Computed values

hybrid DFT (HSE06) predicts that BaGa4O7 in P63/m (carriers: electrons) has a least vertical distance from the electrons' band to the next, near its edge, in HSE06, up to 5 eV of 0.98 eV.
hybrid DFT (HSE06) gives ZnScAlO4 in P2/m a least vertical distance from the electrons' band to the next, near its edge, in HSE06, up to 5 eV of 0.72 eV.
hybrid DFT (HSE06) gives GeO(SO4) in C2/c a least vertical distance from the electrons' band to the next, near its edge, in HSE06, up to 5 eV of 2.61 eV.
hybrid DFT (HSE06) gives BaNb2O6 in Pmma a least vertical distance from the electrons' band to the next, near its edge, in HSE06, up to 5 eV of 0.00 eV.
hybrid DFT (HSE06) predicts that Al2Ge2O7 in Fdd2 has a least vertical distance from the electrons' band to the next, near its edge, in HSE06, up to 5 eV of 1.88 eV.
hybrid DFT (HSE06) gives In17PaMo2TcO36 in P1 (carriers: electrons) (remark: without spin-orbit coupling) a least vertical distance from the electrons' band to the next, near its edge, in HSE06, up to 5 eV of 0.04 eV.
hybrid DFT (HSE06) predicts that Sc4Sn3O12 in P-1 (carriers: electrons) has a least vertical distance from the electrons' band to the next, near its edge, in HSE06, up to 5 eV of 1.31 eV.
hybrid DFT (HSE06) predicts that Ca4CdO5 in C2/m has a least vertical distance from the electrons' band to the next, near its edge, in HSE06, up to 5 eV of 2.17 eV.
hybrid DFT (HSE06) predicts that BeSi4O9 in C2 has a least vertical distance from the electrons' band to the next, near its edge, in HSE06, up to 5 eV of 1.46 eV.
hybrid DFT (HSE06) gives tetragonal barium magnesium disilicate a least vertical distance from the electrons' band to the next, near its edge, in HSE06, up to 5 eV of 1.05 eV.
hybrid DFT (HSE06) predicts that BaSn(BO3)2 in R-3 has a least vertical distance from the electrons' band to the next, near its edge, in HSE06, up to 5 eV of 2.14 eV.
hybrid DFT (HSE06) gives Nd2Ge3O9 in P-1 (carriers: electrons) (remark: without spin-orbit coupling) a least vertical distance from the electrons' band to the next, near its edge, in HSE06, up to 5 eV of 1.51 eV.
hybrid DFT (HSE06) predicts that GeTeO5 in P2_1/c (carriers: electrons) has a least vertical distance from the electrons' band to the next, near its edge, in HSE06, up to 5 eV of 1.58 eV.
hybrid DFT (HSE06) gives Nd4O5Te in P-3m1 (remark: without spin-orbit coupling) a least vertical distance from the electrons' band to the next, near its edge, in HSE06, up to 5 eV of 0.35 eV.
hybrid DFT (HSE06) gives SrMgC4 in P42/nnm a least vertical distance from the electrons' band to the next, near its edge, in HSE06, up to 5 eV of 0.12 eV.
hybrid DFT (HSE06) predicts that PoO(TeO3) in C2/c has a least vertical distance from the electrons' band to the next, near its edge, in HSE06, up to 5 eV of 0.28 eV.
hybrid DFT (HSE06) predicts that SrSi4O9 in P-6c2 has a least vertical distance from the electrons' band to the next, near its edge, in HSE06, up to 5 eV of 1.25 eV.
hybrid DFT (HSE06) predicts that PbAs2O6 in P6_3/mcm has a least vertical distance from the electrons' band to the next, near its edge, in HSE06, up to 5 eV of 1.18 eV.
hybrid DFT (HSE06) predicts that Sr2[B(OH)4](PO4) in I-4 has a least vertical distance from the electrons' band to the next, near its edge, in HSE06, up to 5 eV of 0.81 eV.
hybrid DFT (HSE06) gives BaMg3Ga2Ge2O10Cl2 in P-1 (carriers: electrons) a least vertical distance from the electrons' band to the next, near its edge, in HSE06, up to 5 eV of 1.39 eV.
hybrid DFT (HSE06) predicts that BeGaAl2GeN5 in Cmc2_1 has a least vertical distance from the electrons' band to the next, near its edge, in HSE06, up to 5 eV of 0.99 eV.
hybrid DFT (HSE06) predicts that diamond (carbon) has a least vertical distance from the electrons' band to the next, near its edge, in HSE06, up to 5 eV of 1.71 eV.
hybrid DFT (HSE06) gives Al4Ge3O12 in P2_12_12 (carriers: electrons) a least vertical distance from the electrons' band to the next, near its edge, in HSE06, up to 5 eV of 1.76 eV.
hybrid DFT (HSE06) gives ZnGa4GeSi3O15 in P2_1/m (carriers: electrons) a least vertical distance from the electrons' band to the next, near its edge, in HSE06, up to 5 eV of 1.23 eV.
hybrid DFT (HSE06) predicts that barium pyroarsenate (Ba2As2O7) in P-1 has a least vertical distance from the electrons' band to the next, near its edge, in HSE06, up to 5 eV of 0.80 eV.
hybrid DFT (HSE06) gives cadmium perrhenate (CdRe2O8) in Pa-3 (carriers: electrons) a least vertical distance from the electrons' band to the next, near its edge, in HSE06, up to 5 eV of 0.00 eV.
hybrid DFT (HSE06) predicts that grossite calcium dialuminate has a least vertical distance from the electrons' band to the next, near its edge, in HSE06, up to 5 eV of 2.50 eV.
hybrid DFT (HSE06) predicts that Ga2TaSbO8 in Pc (carriers: electrons) has a least vertical distance from the electrons' band to the next, near its edge, in HSE06, up to 5 eV of 0.45 eV.
hybrid DFT (HSE06) gives BaGeN2 in Cmce (carriers: electrons) a least vertical distance from the electrons' band to the next, near its edge, in HSE06, up to 5 eV of 0.54 eV.
hybrid DFT (HSE06) gives zinc pyrophosphate (Zn2P2O7) in C2/c (carriers: electrons) a least vertical distance from the electrons' band to the next, near its edge, in HSE06, up to 5 eV of 2.04 eV.
hybrid DFT (HSE06) predicts that In4Hf3O12 in P-1 (carriers: electrons) has a least vertical distance from the electrons' band to the next, near its edge, in HSE06, up to 5 eV of 2.22 eV.
hybrid DFT (HSE06) gives Ca3MgCdO5 in Cm a least vertical distance from the electrons' band to the next, near its edge, in HSE06, up to 5 eV of 2.86 eV.